Calculated properties

Ru₃Mo₂W [#187] was studied in DFT (PBEsol), where its energy of formation equals 0.08 eV/atom.
Within PET-OMat-S (machine-learned potential), RhLaBa₂ [#129] is found to have a shear modulus (Hill average) of 10.11 GPa, a Young's modulus (Hill average) of 25.35 GPa, an elastic constant C11 of 40.58 GPa, an elastic constant C12 of 13.65 GPa, an elastic constant C13 of 5.92 GPa and an elastic constant C33 of 27.17 GPa.
the ordered Cd₀.₅Zn₀.₅Te (110) surface [#26] (slab thickness = 3.8 Å) was studied in DFT (PBEsol), where its electron affinity equals 3.43 eV.
Within PET-MAD-S 1.6 (machine-learned potential), the ordered In₁.₅Al₀.₅NAs (010) surface [#8] (slab thickness = 9.1 Å) is found to have a surface energy of 0.36 J/m2.
HfFe₂Si₂ [#57] was studied in hybrid DFT (HSE06), where its computed band gap equals 0.00 eV.
Within DFT-LDA, a neutral Ba vacancy in Ga₂Mg₅Ba [#71] (32-atom supercell, referenced to the pure elements) (remark: doubtful: it includes the strain energy of another functional's geometry) is found to have a defect formation energy of 3.10 eV.
Within r2SCAN+rVV10, a sheet of RhTeCl [C2/m] (3 layers) is found to have an electron affinity of 4.46 eV.
Within rMS-RPBEl, BaAg2HfSe4 [I222] is found to have a computed band gap of 0.97 eV.
Within rev-vdW-DF2, a Ti-for-Mo substitution (site 1 of 8) in Mo₈WTa₃ [#1] (1 out of 16) is found to have a density of states within about 0.4 eV of the Fermi level of 0.539 states/eV per atom.
HgZnCd₄S₆ [#8] was studied in DFT (PBEsol), where its hole mass (harmonic mean over directions) equals 0.258 m_e, its shear modulus (Hill average) equals 19.26 GPa, its Young's modulus (Hill average) equals 52.49 GPa, its highest zone-centre vibration of the computed cell equals 304.1 cm⁻¹, its median energy of the optical transitions equals 5.236 eV and its energy of mixing from Cd2HgS3 and Cd2ZnS3 in the Imm2 structure equals 2.299 meV/atom.
Within DFT-LDA, Pt₄TiS₃Se₇ [#156] is found to have a density of states within about 0.4 eV of the Fermi level of 0.276 states/eV per atom.
Within DFT (r2SCAN), the Tl₃SeF (010) surface [#11] (slab thickness = 8.4 Å) is found to have a mean distance to the nearest neighbour of 2.661 Å, a distance between the film's outermost nuclei of 7.596 Å and a shortest distance between two atoms of 2.427 Å.
A neutral Cu vacancy (site 9 of 10) in Cu₁₉Ag [#2] (supercell size: 40 atoms) was studied in hybrid DFT (HSE06), where its density of states within about 0.4 eV of the Fermi level equals 0.225 states/eV per atom.
Within HSEsol, a (100) slab of Ni₄Co₄Mn (~11 Å thick, indexed on the ordered crystal's axes, outermost Ni replaced by Fe) is found to have a density of states within about 0.2 eV of the Fermi level of 0.213 states/eV per atom, a spin polarisation near the Fermi level of 8.00 % and a largest spin moment on one atom of 3.850 μB.
Within DFT (PBEsol), the Pt₄Fe₃Ti₂ (001) surface [#12] (slab thickness = 15.3 Å) is found to have a surface energy of 2.63 J/m2.
Mo₃TiSe₃Te₅ [#1] was studied in hybrid DFT (HSE06), where its density of states within about 0.4 eV of the Fermi level equals 0.301 states/eV per atom.
Pt5S4Se3Te3 [P3m1] was studied in HSEsol, where its density of states within about 0.4 eV of the Fermi level equals 0.155 states/eV per atom.
Within DFT-LDA, the cubic calcium fluoride (311) surface (slab thickness = 8.2 Å) is found to have an electron affinity of 1.79 eV.
Within r2SCAN+D3(BJ), a H-for-O substitution (site 2 of 4) in BiIO₄ [#29] (1 out of 16) is found to have a substitution energy of 3.32 eV.
Ag₂SiTeSe₂ [#44] was studied in DFT (r2SCAN), where its volume equals 26.7 Å³/atom.
A Ti-for-Bi substitution in Bi₂SrO₆ [#162] (1 out of 6) was studied in hybrid DFT (HSE06), where its computed widest gap near the Fermi level equals 2.087 eV, its computed gap between filled and empty levels equals 0.000 eV, its net spin moment of the cell equals 1 μB and its largest spin moment on one atom equals 0.160 μB. In the lab, undoped Bi2SrO6 (P-31m) shows an optical gap of 2.0 eV (diffuse reflectance).
Al₂CrHf₃C₂ [#156] was studied in PBEsol+DMFT, where its largest lasting moment of a d shell in the paramagnet equals 1.151 μB and its largest instantaneous moment of a d shell equals 2.296 μB.
Within hybrid DFT (HSE06), a W-for-vanadium substitution in A15 CoV₃ (1 out of 24) is found to have a substitution energy of 0.74 eV.
Within hybrid DFT (HSE06), the MoCaBa₂O₆ (010) surface [#12] (slab thickness = 8.8 Å) is found to have an electron affinity of 2.87 eV.
Within DFT (PBEsol), the Hg₂U (101̄0) surface [#191] (slab thickness = 8.8 Å) is found to have a mean distance to the nearest neighbour of 2.950 Å, a distance between the film's outermost nuclei of 7.544 Å and a shortest distance between two atoms of 2.950 Å.
Within hybrid DFT (HSE06), the Cu₃Pt (0001) surface [#194] (slab thickness = 6.3 Å) (remark: doubtful: it includes the strain energy of another functional's geometry) is found to have a surface energy of 1.39 J/m2.
Within DFT (r2SCAN), a vanadium-for-Mn substitution (next to 12 Mn) in FeMn₇ [#225] (1 out of 28) (remark: doubtful) is found to have a density of states within about 0.4 eV of the Fermi level of 0.819 states/eV per atom.
Within hybrid DFT (HSE06), the CrMo₈ (100) surface [#139] (slab thickness = 9.3 Å) is found to have a density of states within about 0.2 eV of the Fermi level of 0.641 states/eV per atom.
Al₆Cu₂MoNb₃ [#156] was studied in DFT (PBEsol), where its volume equals 14.6 Å³/atom.
Within hybrid DFT (HSE06), a Na-for-Ti substitution in ordered Zr₀.₅Ti₀.₅Se₂ [#10] (12.5% Na doping) is found to have a density of states within about 0.4 eV of the Fermi level of 0.221 states/eV per atom.
A Gd-for-Zr substitution in AlB2-type zirconium diboride (1 out of 8) was studied in DFT (PBEsol), where its substitution energy equals 1.73 eV.
Within DFT (PBEsol), a (100) slab of SnNi₂Y₂ (~7 Å thick, indexed on the ordered crystal's axes) is found to have a lattice constant a of 3.620 Å, a lattice constant b of 7.269 Å, a mean distance to the nearest neighbour of 2.599 Å and a height between the outermost atoms of 5.926 Å.